Calculated properties

PBE run on orthorhombic Cs₅LiS₆ (Amm2) finished: density ρ = 2.925 g/cm³, nearest-neighbor distance averaged over all atoms = 2.707 Å, unit-cell parameter a = 6.525 Å, unit cell dimension b = 16.70 Å, unit cell dimension c = 8.998 Å, average Cs-site bond length (6 nearest neighbors) = 3.551 Å